DFT results

| Formula | Symmetry | Method | Remark | Energy relative to the composition-weighted average of MgGeP<sub>2</sub> and MgGeAs<sub>2</sub> in their I-42d forms [meV per atom] |
|---|---|---|---|---|
| monoclinic Mg<sub>2</sub>Ge<sub>2</sub>As<sub>3</sub>P | C2, monoclinic | LAK | doubtful: it includes the strain energy of another functional's geometry | 3.573 |
| orthorhombic MgGeAsP | I2<sub>1</sub>2<sub>1</sub>2<sub>1</sub>, orthorhombic | PBE+D3(BJ) | doubtful: it includes the strain energy of another functional's geometry | 4.292 |